DFT results

When Pd7Al [I4/mmm] (-0.8% biaxial strain in the (001) plane) is calculated with GFN1-xTB (tight binding), the ΔE vs. the undeformed cell is 0.193 meV/atom and the average in-plane normal stress (+ tensile, − compressive) is -0.839 GPa. When Nb1 Rb3 Se2 Te2 [No. 42] is calculated with PBEsol, the harmonic average of the effective mass of holes over crystal directions is 0.886 m₀. We ran HSE06 on La3 P1 Sb5 Y3 [No. 1] and found that its calculated band gap E_g is 0.00 eV. When sodium monoxide [No. 227] (-2% biaxial strain in the (111) plane) is calculated with LDA, the ΔE vs. the undeformed cell is 2.059 meV/atom and the average in-plane normal stress (+ tensile, − compressive) is -0.414 GPa.